Simulation summary

| Compound | System | Theory | Remark | ΔE‡ relative to the adsorbed reactants [eV] | TS energy relative to isolated reactants [eV] | Reverse barrier from the adsorbed products [eV] |
|---|---|---|---|---|---|---|
| (101) face of α-cristobalite (SiO2) bearing 4.9 single silanols (≡Si–OH) per square nanometre | reaction O-SiH2(SiH3)* + H2O → O-SiH2(OH)* + SiH4 (co-reactant's ligand exchange; following O-H* + Si3H8 → O-SiH2(SiH3)* + SiH4; the grafted Si is bonded to one O of the surface), slab area 1.63 nm² per cell | RPBE//r2SCAN+rVV10 | r2SCAN+rVV10 missed its lab check on barriers | 1.58 | 1.26 | 2.46 |